DFT results

Calculations on ZrSn3O8 (P2) with GGA-PBE yield a mean distance from the Sn site to its 7 nearest neighbours of 2.273 Å.